Calculated properties

Within r2SCAN+U, As1 C1 Na1 O7 V1 (space group P21) is found to have a number of 4p electrons per arsenic atom in filled states of 1.1, an occupied As 4p band centre relative to the VBM of -5.77 eV, a number of 2p electrons per oxygen atom in filled states of 4.8 and an occupied O 2p band centre relative to the VBM of -3.39 eV.

Au5 Bi1 Mn1 (space group P4/mmm) was studied in DFT (r2SCAN), where its number of 3d electrons per manganese atom in filled states equals 5.4, its Mn 3d-band center vs. E_F (occupied states) equals -3.74 eV, its number of 5d electrons per gold atom in filled states equals 9.7, its Au 5d-band center vs. E_F (occupied states) equals -4.66 eV, its number of 6s electrons per bismuth atom in filled states equals 2.0 and its Bi 6s-band center vs. E_F (occupied states) equals -11.01 eV.